DFT results

## Ag4AsCuGa [P4/mmm, no. 123]
GGA-PBEsol results
remark: without LO-TO splitting
highest optical phonon frequency at Γ: 179 cm^-1

## AlH5Li2 [P4/mmm, no. 123]
SCAN results
theoretical direct band gap: 2.543 eV